MgGeO₂ in #12 by rev-vdW-DF2 -> heat of formation -1.90 eV atom⁻¹
SnSi₃C₄ in #215, +1% biaxial strain in the (111) plane, other dimensions held by PBEsol -> mean nearest-neighbor separation 1.945 Å, shortest Si nearest-neighbour distance 1.920 Å, longest Si bond length in the first coordination shell 1.932 Å
WMoO₄ in #187 by PBE -> reciprocal of the direction-averaged inverse hole effective mass 0.511 m_e
InGaP2 in P3m1, -2.4% biaxial strain in the (0001) plane by PET-MAD-S 1.6 (machine-learned potential) -> softest optical mode frequency at q = 0 (negative if unstable) 64.06 cm-1